Simulation summary

Calculations on the surface reaction HCN(ad) → CH(ad) + N(ad) on the Si termination of tetragonal MoSi2(112) in the presence of preadsorbed Si (16.9 atoms per nm²) (supercell area of 1.24 nm²) with harmonic transition-state theory on optB88-vdW//rev-vdW-DF2 (remark: the same calculation in rev-vdW-DF2 missed its lab check on clean surfaces' barriers; the surface itself rearranges; the layer rearranges into a lower form than its reference; the layer has a lower arrangement that the search missed; the barrier may be too high, as the path starts above the reactants' lowest state; counts from the reactant's rearranged layer; the top may be too high, as its layer is in a higher form than the reactant's) yield a log10 k_fwd (s⁻¹) at 200 °C of 0.9, a log10 k_fwd (s⁻¹) at 300 °C of 2.9, a log10 k_fwd (s⁻¹) at 400 °C of 4.4 and a log10 of the backward rate constant in site⁻¹ s⁻¹ at 300 °C and unit coverages of -0.6.